Computed values

| crystal | space group | system | method | remark | result |
|---|---|---|---|---|---|
| tetragonal disodium tetrasulfide (NaS2) | I-42d, #122 | point defect Br(S), site 16e at 0.03 0.25 0.3 | r2SCAN with HSE06 band edges | - | no-phonon line energy for electron trapping by the defect in charge state 0 1.40 eV; E_rel (e⁻ capture at q = 0) 0.46 eV; mean phonon energy ħω for electron capture at q = 0 41 meV; S (Huang–Rhys, lower bound) for e⁻ capture at q = 0 11.2; classical electron capture barrier for charge state 0 0.47 eV; PL band maximum ħω_max for radiative capture of a CBM electron in charge state 0 0.94 eV |
| Ba3As2P4O16 | C2/c | interstitial H | HSE06 hybrid DFT | further charges may be stable | charge-state transition level (-/+) referenced to the VBM 3.52 eV; charge-state transition level (-/+) under the CBM 2.65 eV |